Ba3Si4 (space group P42/mnm, tetragonal), (110)-plane biaxial strain: -0.75%
functional: PET-MAD-S 1.6+D3(BJ) (machine-learned potential)
strain energy per atom: 0.834 meV per atom
mean in-plane stress (negative in compression): -0.604 GPa

CSi3 (space group R3m, rhombohedral), uniaxial strain ε = -3% along [0001]
functional: PBE+D3(BJ)
remark: doubtful
strain energy per atom: 6.888 meV per atom

GeO6Si2 (space group C222, orthorhombic), +3% biaxial (001) strain at constant perpendicular cell length
functional: MACE-MPA-0+D3(BJ) (machine-learned potential)
strain energy per atom: 19.97 meV per atom
mean in-plane stress (negative in compression): 6.955 GPa

AgCl6Cs2Y (space group Fm-3m, cubic), +2% biaxial (001) strain at constant perpendicular cell length
functional: SevenNet-l3i5 (machine-learned potential)
strain energy per atom: 3.515 meV per atom
mean in-plane stress (negative in compression): 0.810 GPa

Ge3Si2Sn (space group Cc, monoclinic), +1.5% biaxial (001) strain at constant perpendicular cell length
functional: PET-MAD-S 1.6 (machine-learned potential)
strain energy per atom: 5.425 meV per atom
mean in-plane stress (negative in compression): 2.357 GPa

GaIn3SSe3 (space group P3m1, trigonal), (0001)-plane biaxial strain: -3%
functional: PET-OMat-S+D3(BJ) (machine-learned potential)
strain energy per atom: 14.11 meV per atom
mean in-plane stress (negative in compression): -2.899 GPa

Br2ClTl3 (space group P-6m2, hexagonal), +3.38% shear, axes [0001] and [1-100]
functional: PBEsol
strain energy per atom: 1.546 meV per atom
τ_shear: 0.435 GPa

AlInP2 (space group P3m1, trigonal), (0001)-plane biaxial strain: +0.5%
functional: PBE+D3
strain energy per atom: 0.542 meV per atom
mean in-plane stress (negative in compression): 0.762 GPa

AuSbSn8 (space group C222, orthorhombic), (001)-plane biaxial strain: -0.8%
functional: PET-OMAD-S (machine-learned potential)
strain energy per atom: 0.581 meV per atom
mean in-plane stress (negative in compression): -0.443 GPa

HfN7V2Zr4 (space group Cm, monoclinic), (001)-plane biaxial strain: +1%
functional: PET-MAD-S 1.6 (machine-learned potential)
strain energy per atom: 3.091 meV per atom
mean in-plane stress (negative in compression): 4.378 GPa

carbon, ultrathin sheet, under an in-plane biaxial strain of +2.4%
functional: TPSS
strain energy per atom: 35.85 meV per atom
avg. in-plane σ2D (tension > 0): 8.877 N/m

MoO12W3 (space group I4mm, tetragonal), +1.5% biaxial (100) strain at constant perpendicular cell length
functional: PBEsol
strain energy per atom: 7.759 meV per atom
mean in-plane stress (negative in compression): 6.070 GPa

Sc3InGa2N6 (space group P3m1), -2.4% biaxial strain in the (0001) plane
functional: r²SCAN
remark: doubtful: two programs disagree under PBEsol
strain energy per atom: 20.93 meV per atom

GaAl2F9 (space group P4/mmm), -1.5% uniaxial strain along [110]
functional: PBEsol
strain energy per atom: 1.318 meV per atom
tension-positive uniaxial stress: -2.063 GPa

Pb2SSe (space group P4/mmm, tetragonal), (001)-plane biaxial strain: +2.4%
functional: PET-MAD-S 1.6 (machine-learned potential)
strain energy per atom: 12.34 meV per atom
mean in-plane stress (negative in compression): 2.749 GPa

ScBiO2Te (space group I4mm), -2% biaxial strain in the (110) plane
functional: PBEsol
strain energy per atom: 8.574 meV per atom
mean in-plane stress (negative in compression): -3.790 GPa

Cd5HgSe3Te3 (space group Cm), +1% uniaxial strain along [100], other dimensions held
functional: PBEsol
strain energy per atom: 0.456 meV per atom
tension-positive uniaxial stress: 0.651 GPa

As3Ga4Sb (space group R3m, rhombohedral), -2.4% biaxial (0001) strain at constant perpendicular cell length
functional: r²SCAN
strain energy per atom: 15.77 meV per atom
mean in-plane stress (negative in compression): -4.470 GPa

ZrTiSi2 (space group Pmn21), +1% biaxial strain in the (001) plane, other dimensions held
functional: MACE-MPA-0 (machine-learned potential)
strain energy per atom: 3.657 meV per atom
mean in-plane stress (negative in compression): 3.531 GPa

CsCl-type MoTa, +5.4% shear, axes [001] and [110]
functional: PBE
remark: doubtful
strain energy per atom: 9.831 meV per atom

ScInAl4N6 (space group Cm), -1.5% biaxial strain in the (010) plane
functional: PBEsol
strain energy per atom: 5.189 meV per atom
mean in-plane stress (negative in compression): -4.321 GPa

ferroelectric LN, uniaxial strain ε = -0.5% along [11-20]
functional: PET-OMAD-S (machine-learned potential)
strain energy per atom: 0.159 meV per atom
tension-positive uniaxial stress: -0.944 GPa

alpha-lead monoxide, -1.5% biaxial (001) strain at constant perpendicular cell length
functional: rev-vdW-DF2
strain energy per atom: 4.465 meV per atom
mean in-plane stress (negative in compression): -2.114 GPa

ZrWTe8 (space group P422), +2.4% uniaxial strain along [110], other dimensions held
functional: PET-OMat-S (machine-learned potential)
strain energy per atom: 2.870 meV per atom
tension-positive uniaxial stress: 1.194 GPa